We ran HSE06@PBE on monoclinic SbSe2 (C2/c) (remark: doubtful: the step to a band edge, which was taken from another method's bands, may not hold here) and found that its calculated band gap is 0.68 eV.
When CsCl-type ZnLa (Pm-3m) is calculated with r2SCAN+SOC, the density of states within about 0.2 eV of the Fermi level is 1.003 states/eV per atom and the mean Fermi velocity is 4.066 10⁵ m/s.
When Ti4GeSi (P-6m2) is calculated with PET-OMat-S (machine-learned potential), the bulk modulus is 134 GPa.
When trigonal ScGe2SbTe5 (P3m1) ((0001)-plane biaxial strain: -1%) is calculated with rev-vdW-DF2, the volume is 28.8 Å³ per atom.
We ran PBEsol on hexagonal HfPd6Ge3Si3 (P-6m2) and found that its formation energy is -0.41 eV per atom.
We ran PBEsol on Ga4PN3 (P-43m) (remark: doubtful) and found that its shear modulus (Hill average) is 77.01 GPa, its Young's modulus (Hill average) is 196.6 GPa, its elastic constant C11 is 213.9 GPa, its elastic constant C12 is 112.7 GPa, its elastic constant C44 is 102.1 GPa and its Poisson's ratio (Hill average) is 0.276.
When a sheet of GeS (biaxially strained in plane by +0.5%) is calculated with HSEsol, the calculated smallest direct gap is 2.657 eV.
We ran r2SCAN on rhombohedral Y4AgHg2In (R-3m) and found that its lattice constant a is 5.232 Å, its lattice constant c is 25.70 Å, its density is 8.008 g/cm³, its mean distance to the nearest neighbour is 3.148 Å, its shortest distance from Ag to its first shell of neighbours is 3.143 Å and its longest distance from Ag to its first shell of neighbours is 3.186 Å.
We ran r2SCAN on AgInBi (Imm2) (+2% uniaxial strain along [010]) and found that its volume is 25.2 Å³ per atom.
When Hf2ZrSe6 (P-31m) (at 1.5 GPa) is calculated with PBE+D3(BJ), the volume is 23.3 Å³ per atom.
We ran PBE on monoclinic ZrPtAs2Cl2 (P2/m) and found that its formation energy is -0.46 eV per atom.
We ran SevenNet-0 (machine-learned potential) on Hf3V2N5 (R-3m) (remark: without LO-TO splitting) and found that its highest zone-center phonon is 564 cm⁻¹.